Simulation summary

1. SbAs7 (P1, no. 1): r2SCAN+rVV10 density 5.42 g/cm³, cohesive energy 2.98 eV/atom
2. NaMgN (P4/nmm, no. 129): r2SCANh magnetic moment 0.00 μB per atom